Within WC, copper scandium oxide (space group P-6m2, hexagonal) is found to have a calculated band gap of 0.00 eV. In experiments on CuScO2 (phase not stated), the optical gap is 3.3 eV.